Calculated properties

When chalcopyrite silver gallium telluride is calculated with r2SCAN+rVV10, the density is 5.96 g/cm³, the energy above competing phases is -25 meV/atom and the cohesive energy is 3.10 eV/atom. Measurements on it find a density of 6.05 g/cm³ (chalcopyrite, X-ray) and a cohesive energy of 2.81 eV per atom (mass spectrometry). When KCu2Se2 [I4/mmm] is calculated with r2SCAN+rVV10, the density is 5.15 g/cm³, the energy above competing phases is -28 meV/atom, the cohesive energy is 3.56 eV/atom and the states at Fermi level is 0.50 per eV per atom. When LiY$_{4}$Sn$_{4}$ [P2$_{1}$/c, #14] is calculated with GGA-PBE, the density is 5.69 g/cm³, the energy above competing phases is 28 meV/atom, the cohesive energy is 4.16 eV/atom and the states at Fermi level is 0.62 per eV per atom. We ran r2SCAN+D4 on H$_{3}$PO$_{2}$Cl [P1, #1] and found that its density is 1.71 g/cm³.